DFT results

Within DFT (LDA), orthorhombic Pca2_1 Hf0.5Zr0.5O2:Mg (3.12% of cation sites) with compensating vacancies on 1.56% and additional uncompensated vacancies on 1.56% of the O sites (stress-free, one quasi-random Zr16Hf15MgO62 cell, single domain, axis 1 the long one and 3 along the polarization as counted from fluorite) (remark: not checked against measurements) is found to have a stiffness matrix element C44 of 81 GPa, a stiffness matrix element C55 of 85 GPa and a stiffness matrix element C66 of 123 GPa.